[rev-vdW-DF2//r2SCAN+rVV10] CF2 on hydroxylated α-cristobalite SiO2(101) with 4.9 Q3 silanols per nm², coverage 0.61 per nm², reacted: CHOF2 (with OH from the surface, on Si) (remark: the same calculation in r2SCAN+rVV10 missed its lab check; other products may be lower): reactive adsorption energy from the gas (negative if exothermic) = -1.56 eV
[rev-vdW-DF2//r2SCAN+rVV10] HCOOH on an amorphous Al2O3 film surface with [OH] = 7.2 nm⁻², coverage 0.90 per nm², reacted: split into CHO2 (on Al) and H (on O), 1 O-H bond opened (remark: not checked against measurements; one small patch, and a learned potential made the glass; the surface is metastable, as it has a lower form; other products may be lower): reactive adsorption energy from the gas (negative if exothermic) = -1.29 eV
[rev-vdW-DF2//r2SCAN+rVV10] Zr(NMe2)4 adsorbed on hydroxylated monoclinic HfO2(-111), with 2.3 terminal OH, 2.3 bridging OH and 2.3 H2O per nm², coverage 0.76 per nm², reacted: ZrC8H26N4 (with H2 from the surface, on O) (remark: not checked against measurements; other products may be lower): reactive adsorption energy from the gas (negative if exothermic) = -1.78 eV
[vdW-DF2] trisilylamine adsorbed on bare TiN(100), coverage 0.86 per nm², reacted: its N on 1 Ti, 2 of its Si on 1 N, 4 of its H on 1 Ti, rearranged, and in the adsorbate 1 Si-H bond opened and 1 Si-H bond formed (remark: the same calculation in r2SCAN+rVV10 missed its lab check; other products may be lower): reactive adsorption energy from the gas (negative if exothermic) = -0.87 eV
[r2SCAN+rVV10] SOCl2 adsorbed on the clean, buckled-dimer Si(100)-p(2×2) surface, coverage 0.85 per nm², reacted: split into SO (on Si) and 2 × Cl (on Si), 2 S-Cl bonds opened (remark: this method missed its lab check; other products may be lower): reactive adsorption energy from the gas (negative if exothermic) = -6.81 eV
[RPBE-D3//r2SCAN+rVV10] O2/Si0.5Ge0.5(100)-p(2×2), bare surface, buckled dimers, coverage 0.82 per nm², reacted: split into O (on Si) and O (on Ge and Si), 1 O-O bond opened (remark: the same calculation in r2SCAN+rVV10 missed its lab check; one random arrangement of the alloy; other products may be lower): reactive adsorption energy from the gas (negative if exothermic) = -6.28 eV
[RPBE-D3//r2SCAN+rVV10] HF on hydroxylated wz-ZnO(0001) with 5.6 nm⁻² bridging OH, coverage 0.92 per nm², reacted: split into F (on Zn) and H (on O), 1 F-H bond opened (remark: not checked against measurements; the slab has an unscreened polarization field; other products may be lower): reactive adsorption energy from the gas (negative if exothermic) = -1.67 eV